Computed values

Sn3GeSi2N8 [Pm], +1.5% biaxial strain in the (001) plane / DFT (LDA) / calculated electronic band gap 1.09 eV
wurtzite BP [P63mc] / DFT-r2SCAN / calculated electronic band gap 1.15 eV [expt.: BP (adamantine, F-43m): band gap = 2.0 eV (300 K)]
K2MgH4 [I4/mmm] / GW (G₀W₀@PBE) / calculated electronic band gap 5.80 eV
Sr2ZrSnO6 [P4/mcc] / HSE06@PBE / calculated electronic band gap 4.90 eV